Simulation summary

Formula & System & Functional & Remark & Result \\
\hline
(101)-oriented α-cristobalite SiO$_{2}$ with single ≡Si–OH groups at a surface concentration of 4.9 nm⁻² & reaction O-H* + Ru(PhEt)(Et-chd) → O-Ru(PhEt)(Et-chd·H)* (Ru(PhEt)(Et-chd) = (1-ethyl-1,4-cyclohexadiene)(ethylbenzene)ruthenium), supercell area 1.63 nm², p$_{gas}$ = 10 Pa & transition-state theory on ωB97M-V//r²SCAN+rVV10 & r2SCAN+rVV10 missed its lab check on sticking probabilities; a lower path may exist & Arrhenius activation energy for reaction from the adsorbed state (250 °C) 1.00 eV; log10 of the forward rate constant from the adsorbed state (s⁻¹) at 250 °C 2.9; log10 of the rate constant of the reverse reaction in s⁻¹ at 250 °C 8.6; base-10 logarithm of the per-site forward rate in s⁻¹ at 250 °C, assuming no reverse reaction -2.5 \\
a-HfO$_{2}$ (6.7 OH/nm²) after dissociative adsorption of WCl$_{5}$ into WCl$_{4}$* and Cl* & reaction WCl4* + H2 → WHCl3* + HCl, supercell area 1.19 nm², p$_{gas}$ = 10 Pa & transition-state theory on ωB97M-V//r²SCAN+rVV10 & not checked against measurements; one patch of a glass that a learned potential made & Arrhenius activation energy for reaction from the adsorbed state (250 °C) 1.38 eV; log10 of the forward rate constant from the adsorbed state (s⁻¹) at 250 °C -2.7; log10 of the rate constant of the reverse reaction in s⁻¹ at 250 °C 8.1; Arrhenius activation energy for desorption of the gaseous product at 250 °C 0.33 eV; log10 k$_{des}$ (k$_{des}$ in s⁻¹) for the gaseous product at 250 °C 11.8; log10 of the fraction of impinging molecules that react at 250 °C -16.0 \\
bare (110) face of tungsten & reaction [C3H4F3S]* + MoCl5 → Cl* + [C3H4F3S]MoCl4* at a full inhibitor layer of CF3C2H4SH (bound by CF3C2H4SH → C3H4SF3* + ½ H2; 6.1 per nm²), less one molecule per cell,, supercell area 1.48 nm², p$_{gas}$ = 10 Pa & transition-state theory on r²SCAN+rVV10 & not checked against measurements; from a constrained structure, not a true saddle; the reference layer relaxed to a lower form; the top may be a constrained point on the way into the layer; with estimated vibrations & Arrhenius activation energy for reaction from the adsorbed state (400 °C) 0.77 eV; log10 of the forward prefactor in s⁻¹ at 400 °C, with the adsorbed state as the initial state 11.8; log10 of the forward rate constant from the adsorbed state (s⁻¹) at 400 °C 6.0; log10 of the rate constant of the reverse reaction in s⁻¹ at 400 °C -13.5; log10 of the fraction of impinging molecules that react at 400 °C -7.7 \\
bare (111) face of copper & reaction [C4H9S]* + Hf(MeCp)2Me2 → Me* + [C4H9S]Hf(MeCp)2Me (Hf(MeCp)2Me2 = dimethylbis(methylcyclopentadienyl)hafnium) at a full inhibitor layer of butanethiol (bound by BuSH → C4H9S* + ½ H2; 6.1 per nm²), 1.48 nm² supercell & r²SCAN+rVV10 & not checked against measurements; a structure isn't fully relaxed; a surface atom is drawn up, over an unknown barrier; an inhibitor lifts off the surface, over an unknown barrier; from a constrained structure, not a true saddle; its electronic state is in doubt & ΔE‡ relative to the separated reactants 3.85 eV; activation energy E$_{a}$ referenced to the adsorbed state 4.31 eV \\
pristine TiN(100) & reaction Si2Cl6 → Si(SiCl3)Cl2* + Cl* at a full inhibitor layer of aniline (bound by aniline → C6H6N* + ½ H2; 4.5 per nm²), 1.78 nm² supercell & rev-vdW-DF2//r²SCAN+rVV10 & not checked against measurements; the top may be a constrained point on the way into the layer & ΔE‡ relative to the separated reactants 1.73 eV; inhibitor-induced shift in transition-state energy (inhibited minus uninhibited surface, each at its best site) 4.33 eV \\
bare (0001) face of ruthenium & bis(ethylcyclopentadienyl)ruthenium adsorbed on a full inhibitor layer of acetone (bound by acetone → C3H5O* + ½ H2; 4.4 per nm²), less one molecule per cell,, 1.57 nm² supercell & rev-vdW-DF2//r²SCAN+rVV10 & not checked against measurements & molecular adsorption energy (negative if bound) -0.99 eV \\